DFT results

An ordered monolayer of the carboxylic acid C7HF5O2 (R-COOH → RCOO* + ½ H2, R = pentafluorophenyl) on unmodified copper (111) (3.04 molecules/nm², 1 per cell) was studied in r2SCAN+rVV10 on rev-vdW-DF2 geometries (remark: not checked against measurements), where its SAM formation energy per molecule vs the unfunctionalized surface and gas-phase precursor (negative if exothermic) equals -1.28 eV and its Φ_bare equals 4.94 eV. Within optB88-vdW on rev-vdW-DF2 geometries, an ordered monolayer of the alkyne C6H10 (R-C≡CH → RCC* + ½ H2, R = butyl) on unmodified ruthenium (0001) (4.54 molecules/nm², 2 per cell) (remark: not checked against measurements) is found to have a SAM formation energy per molecule vs the unfunctionalized surface and gas-phase precursor (negative if exothermic) of -2.65 eV. Within optB88-vdW on rev-vdW-DF2 geometries, an ordered monolayer of the sulfonic acid C18H38O3S (R-SO3H → RSO3* + H*, R = octadecyl, H* on a surface anion) on clean monoclinic HfO2(-111) (4.58 molecules/nm², 2 per cell) (remark: not checked against measurements) is found to have a SAM formation energy per molecule vs the unfunctionalized surface and gas-phase precursor (negative if exothermic) of -4.47 eV. Within r2SCAN+rVV10 on rev-vdW-DF2 geometries, an ordered monolayer of the phosphonic acid C8H19O3P (R-PO(OH)2 → RPO3* + H2, R = octyl) on unmodified cobalt (0001) (3.17 molecules/nm², 1 per cell) (remark: not checked against measurements) is found to have a SAM formation energy per molecule vs the unfunctionalized surface and gas-phase precursor (negative if exothermic) of -1.84 eV and a Φ_bare of 5.14 eV. An ordered monolayer of the silanetriol C6H8O3Si (O-H* + R-Si(OH)3 → O-Si(OH)2R* + H2O, R = phenyl) on hydroxylated α-Al2O3(0001) surface with 15.3 bridging OH groups per nm² (5.11 molecules/nm², 2 per cell) was studied in BEEF-vdW on rev-vdW-DF2 geometries (remark: not checked against measurements; the silanes aren't cross-linked), where its SAM formation energy per molecule vs the unfunctionalized surface and gas-phase precursor (negative if exothermic) equals 1.04 eV. Within optB88-vdW on rev-vdW-DF2 geometries, an ordered monolayer of the phosphonic acid C10H6F17O3P (R-PO(OH)2 → RPO3* + H2, R = 1H,1H,2H,2H-perfluorodecyl) on unmodified tungsten (110) (2.36 molecules/nm², 1 per cell) (remark: not checked against measurements) is found to have a SAM formation energy per molecule vs the unfunctionalized surface and gas-phase precursor (negative if exothermic) of -4.43 eV. An ordered monolayer of the phosphonic acid C12H11O3P (R-PO(OH)2 → RPO3H* + H*, R = biphenyl-4-yl, H* on a surface anion) on clean TiO2 anatase (101) (2.58 molecules/nm², 1 per cell) was studied in rev-vdW-DF2 (remark: not checked against measurements), where its SAM formation energy per molecule vs the unfunctionalized surface and gas-phase precursor (negative if exothermic) equals -2.66 eV and its monolayer formation energy per unit area from the uncoated surface and the gas (negative if favourable) equals -6.9 eV/nm². Within rev-vdW-DF2, an ordered monolayer of the phosphonic acid C18H39O3P (R-PO(OH)2 → RPO3* + H2, R = octadecyl) on bare (100)-oriented TiN surface (3.74 molecules/nm², 1 per cell) (remark: not checked against measurements) is found to have a SAM formation energy per molecule vs the unfunctionalized surface and gas-phase precursor (negative if exothermic) of -4.12 eV, a monolayer formation energy per unit area from the uncoated surface and the gas (negative if favourable) of -15.4 eV/nm² and a Φ_bare of 3.20 eV. An ordered monolayer of the thiol C4H10S (R-SH → RS* + ½ H2, R = butyl) on unmodified gold (111) (3.92 molecules/nm², 2 per cell) was studied in BEEF-vdW on rev-vdW-DF2 geometries (remark: not checked against measurements; without the metal adatoms that real thiolates bind; without the herringbone reconstruction), where its SAM formation energy per molecule vs the unfunctionalized surface and gas-phase precursor (negative if exothermic) equals -0.33 eV. An ordered monolayer of the amine C8H19N (R-NH2 → RNH2*, R = octyl) on clean monoclinic ZrO2(-111) (4.51 molecules/nm², 2 per cell) was studied in rev-vdW-DF2 (remark: not checked against measurements), where its SAM formation energy per molecule vs the unfunctionalized surface and gas-phase precursor (negative if exothermic) equals -1.55 eV and its monolayer formation energy per unit area from the uncoated surface and the gas (negative if favourable) equals -7.0 eV/nm². An ordered monolayer of the thiol C4H10S (R-SH → RS* + ½ H2, R = butyl) on unmodified tantalum (110) (5.21 molecules/nm², 2 per cell) was studied in optB88-vdW on rev-vdW-DF2 geometries (remark: not checked against measurements), where its SAM formation energy per molecule vs the unfunctionalized surface and gas-phase precursor (negative if exothermic) equals -2.89 eV. An ordered monolayer of the phosphonic acid C10H6F17O3P (R-PO(OH)2 → RPO3H* + ½ H2, R = 1H,1H,2H,2H-perfluorodecyl) on unmodified molybdenum (110) (2.86 molecules/nm², 1 per cell) was studied in BEEF-vdW on rev-vdW-DF2 geometries (remark: not checked against measurements), where its SAM formation energy per molecule vs the unfunctionalized surface and gas-phase precursor (negative if exothermic) equals -3.14 eV and its Φ_bare equals 4.79 eV. An ordered monolayer of the aminosilane C16H37NSi (O-H* + R-SiMe2(NMe2) → O-SiMe2R* + HNMe2, R = dodecyl) on β-Si3N4(0001) with 6.0 OH and 6.0 NH per nm² (2 molecules per nm², 1 per cell) was studied in r2SCAN+rVV10 on rev-vdW-DF2 geometries (remark: not checked against measurements), where its SAM formation energy per molecule vs the unfunctionalized surface and gas-phase precursor (negative if exothermic) equals -1.65 eV. Within rev-vdW-DF2, an ordered monolayer of the thiol C18H38S (R-SH → RS* + H*, R = octadecyl, H* on a surface anion) on clean monoclinic WO3(001) (3.69 molecules/nm², 2 per cell) (remark: not checked against measurements; protons moved, so the layer isn't quite the equation's product) is found to have a SAM formation energy per molecule vs the unfunctionalized surface and gas-phase precursor (negative if exothermic) of -2.39 eV and a monolayer formation energy per unit area from the uncoated surface and the gas (negative if favourable) of -8.8 eV/nm². An ordered monolayer of the carboxylic acid C19H38O2 (R-COOH → RCOO* + H*, R = octadecyl, H* on a surface anion) on bare (111)-oriented Cu2O surface (4.84 molecules/nm², 3 per cell) was studied in rev-vdW-DF2 (remark: not checked against measurements; a non-stoichiometric surface may be more stable; not every molecule is bonded to the surface; protons moved, so the layer isn't quite the equation's product; includes a rearrangement of the surface), where its SAM formation energy per molecule vs the unfunctionalized surface and gas-phase precursor (negative if exothermic) equals -2.75 eV and its monolayer formation energy per unit area from the uncoated surface and the gas (negative if favourable) equals -13.3 eV/nm². An ordered monolayer of the aminosilane C16H37NSi (O-H* + R-SiMe2(NMe2) → O-SiMe2R* + HNMe2, R = dodecyl) on (0001) face of α-quartz (SiO2) carrying 9.7 geminal silanol groups per square nanometre (3.25 molecules/nm², 2 per cell) was studied in BEEF-vdW on rev-vdW-DF2 geometries (remark: not checked against measurements), where its SAM formation energy per molecule vs the unfunctionalized surface and gas-phase precursor (negative if exothermic) equals -0.65 eV.